First-principles data

NiPd₂ [I4/mmm] / r²SCAN / site magnetic moment (max.) 1.08 μB / magnetisation μ0M 0.46 T / spin polarization ratio at the Fermi energy (absolute value) 73 % / energy of the lowest non-ferromagnetic order relative to the ferromagnetic state 27 meV per magnetic atom
Ga2SbS2 [P-3] / r²SCAN+D4 / formation energy per atom -0.60 eV atom⁻¹
Fe3Ga2Al [Imma] / r²SCAN / site magnetic moment (max.) 2.54 μB / magnetisation μ0M 0.00 T / spin polarization ratio at the Fermi energy (absolute value) 0.00 % / energy of the lowest non-ferromagnetic order relative to the ferromagnetic state -8 meV per magnetic atom
Ti2Cd2B3 [Cmcm] / r²SCAN+rVV10 / atomic volume 12.5 Å3/atom
ZrTa₂PbC₂ [P3̄m1] / r²SCAN / formation energy per atom -0.62 eV atom⁻¹
orthorhombic Ca₂Si / r²SCAN / magnetic moment per atom 0.00 Bohr magnetons per atom
Ca₅Pd₂Au [I4/mcm] / r²SCAN / calculated electronic band gap 0.00 eV
Li₂SiTeS₂ [Cmc2₁] / r²SCAN / calculated electronic band gap 2.72 eV
Gd₈V₇O₂₄ [P1̄] / r²SCAN / atomic volume 11.6 Å3/atom
Sr₃SnO [P6₃/mmc] / r²SCAN / bulk modulus B 45 GPa
Sc5HfN5 [C2/m], (101) surface / r²SCAN+rVV10 / specific surface energy 1.65 J/m^2
ordered Mg₀.₇₅Zn₁.₂₅PtO₄(110) surface [P2] / r²SCAN / specific surface energy 1.58 J/m^2